Computed values

[HSE06+D3] As2OS2 (No. 1), two-dimensional structure, 2 monolayers: mean distance to the nearest neighbour = 2.074 Å, height between the outermost atoms = 8.337 Å, mean spacing of the layers = 5.165 Å
[SevenNet-l3i5 (machine-learned potential)] Ti2Ta5 (I4/mmm): lowest optical phonon at the zone centre (negative if imaginary) = 42.41 cm⁻¹